DFT results

| compound | symmetry | case | functional | γ_surf [J/m^2] |
|---|---|---|---|---|
| Mg2InGa4 | I4/mmm | (101) surface | DFT-r2SCAN | 0.7 |